moly disilicide in I4/mmm, ideal stoichiometry | RPBE + transition-state theory with r²SCAN vibrations (remark: the same calculation in r2SCAN missed its lab check on diffusion in compounds; may not be converged with the cell's size; a lower path may exist) | activation energy for net-transport (non-tracer) diffusion of Mo in the basal plane at 300 °C 6.32 eV | log10[D_Mo (cm² s⁻¹)] for net mass transport, not tracer diffusion, at 100 °C, ⊥ c -84.2 | log10[D_Mo (cm² s⁻¹)] for net mass transport, not tracer diffusion, at 300 °C, ⊥ c -54.4 | log10[D_Mo (cm² s⁻¹)] for net mass transport, not tracer diffusion, at 400 °C, ⊥ c -46.2